Within r²SCAN, Cd4Be3Si3O12Se [P-43n] is found to have an electron Frohlich coupling of 2.01, an electron polaron binding of 108 meV, an electron polaron mass of 0.61 m_e and a mean longitudinal polar phonon of 52 meV.
Within r²SCAN, Li2ZrF6 [C2/c] is found to have an electron Frohlich coupling of 16.8 and a mean longitudinal polar phonon of 66 meV.
RbYO2 [R-3m] was studied in r²SCAN, where its electron Frohlich coupling equals 2.63, its electron polaron binding equals 162 meV, its electron polaron mass equals 1.1 m_e and its mean longitudinal polar phonon equals 60 meV.
delafossite LuAgO2 was studied in r²SCAN, where its electron Frohlich coupling equals 1.28, its electron polaron binding equals 75 meV, its electron polaron mass equals 0.68 m_e, its hole Frohlich coupling equals 1.95, its hole polaron binding equals 116 meV and its hole polaron mass equals 1.7 m_e.